Compound & Symmetry & Case & Theory & Remark & Result \\
\hline
(101)-oriented α-cristobalite SiO2 with a single-silanol surface concentration of 4.9 × 10¹⁴ cm⁻² & - & O atom (in H5HfO3Si; bonded to H and Hf; accepting an H bond from O; one of 2 alike) of the adsorbed product of the step Hf-O-H* + SiH3(NiPr2) → Hf-O-SiH3* + HNiPr2 (earlier: HfCl4 binds at O-H and loses Cl as HCl, then H2O replaces the grafted group's Cl with OH, releasing HCl (three times)), at a coverage of 0.61/nm² & PBEsol ΔSCF on r²SCAN+rVV10 geometries & its lab check passed, but had no case like this; the product may have lower forms & EB(O 1s) (adsorbate-free surface E_vac = 0, calibrated to one experimental line) 537.71 eV; O 1s chemical shift referenced to the substrate's own O 1s line -0.23 eV \\
amorphous InGaZnO4 (cooled at 3 K/ps) & - & 96 O atoms, defect-free, quenched sample 4 & r²SCAN & not checked against measurements; a learned potential made the glass & mean initial-state O 1s BE of the 4 atoms with a first shell of 1 In, 2 Ga and 1 Zn minus that of all O atoms 0.17 eV; mean initial-state O 1s BE of the 8 atoms with a first shell of 1 In, 1 Ga and 1 Zn minus that of all O atoms -0.34 eV; mean initial-state O 1s BE of the 3 atoms with a first shell of 1 In, 1 Ga and 2 Zn minus that of all O atoms 0.29 eV; average initial-state O 1s binding energy shift of the 4 atoms bonded to 1 In and 3 Zn, relative to the average over all O atoms 0.17 eV \\
reaction O2* → 2 O* on Ru(0001) precovered with 1.3 dmbd per nm² & - & 1.59 nm² cell, dmbd: 2,3-dimethylbutadiene & harmonic transition-state theory on r²SCAN+rVV10//rev-vdW-DF2 & the same calculation in rev-vdW-DF2 missed its lab check on clean surfaces' barriers; any barrier to entering the layer is left out & log10(reaction probability per collision from the gas) at 300 °C, site blocking by the layer ignored 0.0 \\
diamond cubic Si & Fd-3m & Au on Si's site next to interstitial O, charge 0, spin 1/2, about Cs symmetry, nucleus: Si with 1 O at 1.62 Å, 2 Si at 2.33 Å and 1 Au at 2.42 Å, 3.99 Å from the atom with the most spin & r²SCAN on HSE06 geometries & - & Voronoi spin population of the atom 0.009 electrons \\
monoclinic HfO2 & #14 & nearest-neighbor H_i–Sc_Hf pair, total magnetic moment 1 μB for q = +1 and 0 μB for q = 0 & DD-r²SCAN & the host also self-traps holes; such values missed their lab check & optical ionization energy (vertical) for hole detrapping from charge +1 2.21 eV \\